We ran ωB97M-V/SMD//B3LYP-D4 with 12 explicit outer waters on the aqueous half-reaction [SeO3(OH)]⁻ + 2 H⁺ + 2 e⁻ ⇌ [SeO2(OH)]⁻ + H2O (remark: the method's mean absolute error on like measurements is 0.19 V) and found that its standard reduction potential E° versus the standard hydrogen electrode is 0.89 V.
We ran ωB97M-V/C-PCM//B3LYP-D4 with no outer waters on the aqueous half-reaction [SnF4(OH)2]²⁻ + 2 H⁺ + 2 e⁻ ⇌ [SnF4]²⁻ + 2 H2O (remark: the same calculation in ωB97M-V/SMD missed its lab check) and found that its standard reduction potential E° versus the standard hydrogen electrode is -0.05 V.